Calculated properties

DD-PBE0 on HSE06 geometries gives Al on Ga's site next to a vacancy of Ga in wurtzite GaN in P63mc (charge -1, spin 1, about C1 symmetry, nucleus: Ga with 4 N at 1.93 to 1.98 Å, 1.93 Å from the atom with the most spin) (remark: the isotropic part lacks core polarization) a ⁶⁹Ga isotropic hyperfine coupling of -45.1 MHz and a b(⁶⁹Ga) (axial hf term, A∥ = a + 2b) of 0.36 MHz.
r2SCAN on HSE06 geometries predicts that the vacancy–Ga complex (V(In)–Ga(Zn)) in IGZO in P2/m (Ga and Zn ordered in rows, charge -1, spin 1/2, on the In site with 6 O at a mean 2.19 Å, about Cs symmetry, nucleus: Ga with 5 O at 1.87 to 2.17 Å, 3.7 Å from the atom with the most spin, mean of 2 alike) (remark: the isotropic part lacks core polarization; in a test radical the isotropic part was over 25% off the all-electron value) has a ⁶⁹Ga isotropic hyperfine coupling of -6.38 MHz and a b(⁶⁹Ga) (axial hf term, A∥ = a + 2b) of 0.33 MHz.
hybrid DFT (HSE06) predicts that C on O's site next to N on O's site in β-Ga2O3 in C2/m (charge 0, spin 1/2, on the O site with 3 Ga at a mean 1.87 Å and the O site with 3 Ga at a mean 1.87 Å, about Cs symmetry, nucleus: Ga with 3 O at 1.83 to 1.84 Å and 1 N at 1.97 Å, 2.75 Å from the atom with the most spin, mean of 2 alike) (remark: this charge is never the stable one; the isotropic part lacks core polarization) has a ⁶⁹Ga isotropic hyperfine coupling of 174 MHz and a b(⁶⁹Ga) (axial hf term, A∥ = a + 2b) of 12.0 MHz.